Simulation summary

RhMnNi2Se8 (No. 12) by PBEsol (remark: not the ground state) → theoretical band gap 0.00 eV
NbVNi12In2 (No. 139) by MACE-MPA-0 (machine-learned potential) → bulk modulus 175 GPa
Hf3TiN4 (No. 123), Ti_{Hf}[0] (site 2 of 2), supercell size: 32 atoms, reference: pure elements by r²SCAN+SOC → defect formation energy -0.04 eV
CsBr, (10-10) thin film, thickness of about 13 Å, with substitution of the outermost Cs by Rb by LDA → theoretical smallest direct gap 3.969 eV